First-principles data

1. CaMgCu intermetallic (space group P2₁/c, no. 14), indium-on-magnesium substitution, 1/8 substitution: optB88-vdW (remark: doubtful: it includes the strain energy of another functional's geometry) substitution energy -0.5 eV
2. potassium molybdenum arsenide (K₂Mo₃As₃) (space group P6̄m2, no. 187), neutral arsenic antisite on the molybdenum site (site 1 of 2), 32-atom supercell, elemental reference states: PBEsol E_form 1.2 eV
3. Mn5Si3-type pentaniobium trisilicide, platinum-on-silicon substitution, 1/12 substitution: PBEsol substitution energy 0.7 eV
4. Cd₅ZnS₅Te (space group P3m1, no. 156), silver-on-cadmium substitution (site 3 of 5), 1/20 substitution: HSE06 (remark: doubtful: it includes the strain energy of another functional's geometry) substitution energy 1.9 eV
5. TiMo2SiC4 (space group P3m1), neutral O interstitial, 32-atom cell, from the pure elements: HSE06 (remark: doubtful: it includes the strain energy of another functional's geometry) E_form -1.5 eV
6. D019 MoCo3 (space group P63/mmc), Ta substituting for Co, 1 in 18: rMS-RPBEl density of states within about 0.4 eV of the Fermi energy 0.806 states/eV per atom, electron spin polarization in an energy window around EF 9.05 %, maximum local spin moment 0.895 μB
7. CuZn₂Al intermetallic (space group Pmmn, no. 59), (100) face, thickness t = 6.4 Å: LDA work function φ 4.4 eV
8. Pb₈Sn₂S₅Se₅ (space group P1̄, no. 2): PBEsol a-axis length 4.222 angstrom, lattice parameter b 7.304 angstrom, cell length c 17.41 angstrom
9. yttrium hafnium oxide (Y₂HfO₅) (space group Cmcm, no. 63), (001) face, thickness t = 16.1 Å: r²SCAN E_surf 1.4 J m-2
10. tungsten ruthenium nickel silicide (W₂RuNi₂Si₄) (space group P3m1, no. 156): HSE06 theoretical E_gap 0.0 eV
11. Mg2NiO3 (space group P-3m1), (11-20) surface, 7.5 Å film: r2SCAN+rVV10 E_surf 2.6 J m-2
12. In₄Bi intermetallic (space group C2/m, no. 12), (001) face, thickness t = 5.5 Å: HSE12s theoretical E_gap 0.0 eV
13. PdF₄ (palladium tetrafluoride) (space group Fdd2, no. 43), (100) face, thickness t = 11.5 Å: HSE06 electron affinity (EA) 8.6 eV
14. (110) AgBi₃O₄Br₂ surface (space group Amm2, no. 38), thickness t = 5.9 Å: HSE06 theoretical min. direct gap 3.142 eV
15. (010) TaSi₂C₃ surface (space group Cmc2₁, no. 36), thickness t = 8.5 Å: r2SCAN+rVV10 E_surf 2.5 J m-2
16. MnCo₄Ni₄ intermetallic, (100) thin film, ~11 Å thick, indexed on the ordered crystal's axes: PBEsol a-axis length 3.476 angstrom, lattice parameter b 7.407 angstrom, average nearest-neighbor distance ⟨dNN⟩ 2.391 angstrom, vertical height h between the lowest and highest atoms 9.720 angstrom
17. NaLi₃Ca₄Tl₄Sn₄ (space group P4̄3m, no. 215): r²SCAN formation energy from the elements -0.5 eV per atom
18. yttrium sulfide (Y₅S₆) (space group C2/m, no. 12): MACE-MPA-0 (machine-learned potential) Voigt–Reuss–Hill shear modulus 44.43 GPa, Hill-averaged Young's modulus 109.5 GPa, VRH Poisson's ratio 0.233, aggregate compressional wave velocity VP 5.524 km/s, vt (polycrystal) 3.260 km/s, Debye temperature from elastic constants 378.1 K
19. yttrium manganese aluminum germanide (Y₃MnAl₃Ge₂) (space group P6̄2m, no. 189), (101̄0) face, thickness t = 6.0 Å: HISS (remark: not the ground state) total magnetic moment per atom 0.5 Bohr magnetons per atom
20. lithium calcium iodide (Li₂CaI₄) (space group C2/m, no. 12), (110) face, thickness t = 17.3 Å: LAK electron affinity (EA) 2.4 eV
21. tantalum copper germanide (Ta₅Cu₄Ge₄) (space group P1̄, no. 2), neutral nitrogen interstitial, 26 atoms per supercell: HSE06 density of states within about 0.4 eV of the Fermi energy 0.256 states/eV per atom
22. Ca₂RhAl₃ intermetallic (space group P6₃/mmc, no. 194), (101̄0) face, thickness t = 9.6 Å: PBEsol theoretical E_gap 0.0 eV
23. WMoPtAl9 (space group P312), neutral Al vacancy (site 2 of 4), 36-atom cell: PBEsol density of states within about 0.4 eV of the Fermi energy 0.469 states/eV per atom
24. Cu₂SiO₃ (space group Cmc2₁, no. 36), aluminum-on-silicon substitution, 1/6 substitution: HSE06 theoretical widest DOS gap near the Fermi level EF 2.417 eV, theoretical energy gap between occupied and unoccupied states 0.057 eV, total magnetic moment per cell 1 μB, maximum local spin moment 0.227 μB